Computed values

Compound  Space group  Case  Functional  Remark  Result
AlGaSb$_{2}$  P$\bar{4}$m2  W$_{\mathrm{Ga}}$ center, ordered alloy  r²SCAN+rVV10  -  distance from the W atom to its nearest neighbour, Sb (charge +1) 2.67 Å; displacement of the W atom from the lattice site (charge +1) 0.06 Å
Mo growth on Mo(111) by thermal ALD, half-cycle A: MoOCl$_{4}$, half-cycle B: O$_{2}$  -  doses: 10 Pa for 2 s then 100 Pa for 10 s, with 5 s purges  a mean-field microkinetic model on RPBE//rev-vdW-DF2 (worse than guessing on published processes)  this model missed its lab check; a real surface may go on oxidising; saturation is unsure, as dense layers rebuild the surface; no growth of Mo, with solid Mo4O11 favoured; that may be false, as this functional puts deposition too far uphill  net Mo growth per cycle (300 °C) -0.012 atoms/nm²